DFT results

crystal	space group	theory	result
K3PO3S	P21/m	r2SCAN+SOC	r2SCAN gap with the coupling 4.57 eV
Ag<sub>4</sub>Cu<sub>3</sub>F<sub>10</sub>	Immm, #71	r2SCAN+U	formation energy -1.51 eV/atom
TaV3C2	Imma	r²SCAN	mean interband ε2 from 800 to 2500 nm 36
CaYPtSi<sub>3</sub>	Imm2, #44	r²SCAN	states at Fermi level with spin-orbit coupling 0.47 per eV per atom; cohesive energy with spin-orbit coupling 5.09 eV/atom
La3YCo2	C2/m	r²SCAN	electrons per atom (filled shells, La 5d) 2.3; band centre from the Fermi level (filled shells, La 5d) -1.59 eV; electrons per atom (filled shells, La 4f) 0.2; band centre from the Fermi level (filled shells, La 4f) -1.38 eV; electrons per atom (filled shells, Y 4d) 1.9; band centre from the Fermi level (filled shells, Y 4d) -1.49 eV
C<sub>12</sub>H<sub>17</sub>N<sub>3</sub>O<sub>2</sub>	P-1, #2	r2SCAN+rVV10	energy above hull 141 meV/atom; cohesive energy 4.70 eV/atom; density 1.30 g/cm³
Ca<sub>2</sub>Pd<sub>4</sub>AlGe<sub>3</sub>	P-4m2, #115	r²SCAN	electrons per atom (filled shells, Pd 4d) 9.3; band centre from the Fermi level (filled shells, Pd 4d) -3.71 eV; electrons per atom (filled shells, Al 3p) 2.2; band centre from the Fermi level (filled shells, Al 3p) -3.22 eV; electrons per atom (filled shells, Ge 4s) 1.5; band centre from the Fermi level (filled shells, Ge 4s) -8.91 eV
PtCuAgAu	P4mm	r²SCAN	shear modulus 45.1 GPa; Young's modulus 124 GPa; Poisson ratio 0.37; density 15.2 g/cm³; hydrostatic bulk modulus 162 GPa; universal anisotropy index 0.86
BaPtIn6	P4/mmm	r²SCAN	elastic constant (C11) 95.9 GPa; elastic constant (C12) 33.9 GPa; elastic constant (C13) 41.5 GPa; elastic constant (C33) 92.9 GPa; elastic constant (C44) 25.1 GPa; elastic constant (C66) 27.4 GPa
Ba<sub>6</sub>Ga<sub>2</sub>Sn	Immm, #71	r²SCAN	volume 44.0 Å³/atom
YZrCu	Cmcm, #63	r²SCAN	interband ε2 (0.5 eV) 69; interband ε2 (0.75 eV) 46; interband ε2 (1 eV) 30; interband ε2 (1.25 eV) 27; interband ε2 (1.5 eV) 24; interband ε2 (2 eV) 19
C<sub>9</sub>H<sub>3</sub>Cl<sub>3</sub>N<sub>4</sub>O<sub>5</sub>	P2<sub>1</sub>, #4	r2SCAN+rVV10	distance to the next valence band 0.00 eV